Simulation summary

Formula & Case & Method & Remark & Result \\
\hline
amorphous-phase GeSe & reaction Ge-Ge + HF → Ge-F + H-Ge of one molecule with one Ge-Ge bond, at one 2.59 Å bond picked for a low transition state, with the attacked Ge bonded to 2 Se and 1 Ge, and the leaving Ge to 3 Se and 1 Ge at angles of 107°, 116° and 122° to the bond, at the transition state & r²SCAN+rVV10 & a learned potential made the glass & imaginary frequency ν‡ with the rest of the glass network frozen 228 cm^-1; Ge–Ge distance between the attacked center and the leaving atom 4.35 Å; Ge–F distance (attacked atom to the molecule's F) 2.43 Å; separation of the migrating hydrogen from the molecule-derived fluorine 0.95 Å; Ge···H distance (leaving atom to transferred atom) 2.78 Å \\
amorphous-phase Zn$_{2}$SiO$_{4}$ & reaction Si-O + NH3 → Si-NH2 + H-O of one molecule with one Si-O bond, TS, typical Si–O bond of 1.61 Å, attacked Si: 4 O, leaving O: 1 Si, 2 Zn at 108°, 143° to the bond & r²SCAN+rVV10 & a learned potential made the glass; other bonds change too; the attacked bond doesn't fully break & imaginary frequency ν‡ with the rest of the glass network frozen 106 cm^-1; Si(attacked)–O(leaving) distance 1.75 Å; Si–N distance (attacked atom to the molecule's N) 2.25 Å; separation of the migrating hydrogen from the molecule-derived nitrogen 1.78 Å; O···H distance (leaving atom to transferred atom) 1.00 Å \\
amorphous-phase GeO$_{2}$ & reaction Ge-O + CH3OH → Ge-OCH3 + H-O of one molecule with one Ge-O bond, at the TS for cleavage of one typical Ge–O bond (length 1.74 Å, Ge–O–Ge angle 126°, Ge center bound to 4 O, departing O to 2 Ge) & r²SCAN+rVV10 & a learned potential made the glass; the highest of 2 saddles & imaginary frequency ν‡ with the rest of the glass network frozen 841 cm^-1; Ge(attacked)–O(leaving) distance 1.96 Å; Ge–O distance (attacked atom to the molecule's O) 1.89 Å; separation of the migrating hydrogen from the molecule-derived oxygen 1.25 Å; O···H distance (leaving atom to transferred atom) 1.19 Å \\
borophosphosilicate glass (Si$_{28}$B$_{6}$P$_{4}$O$_{75}$, B:P:Si = 3:2:14) & reaction B-O + CH3OH → B-OCH3 + H-O of one molecule with one B-O bond, at the saddle point for cleavage of one representative 1.36 Å bond between the attacked B, bound to 3 O, and the leaving O, bridging 1 B and 1 Si at 124° & r²SCAN+rVV10 & the glass is a bond-switching model & imaginary frequency ν‡ with the rest of the glass network frozen 939 cm^-1; B(attacked)–O(leaving) distance 1.64 Å; B–O distance (attacked atom to the molecule's O) 1.56 Å; separation of the migrating hydrogen from the molecule-derived oxygen 1.29 Å; O···H distance (leaving atom to transferred atom) 1.15 Å \\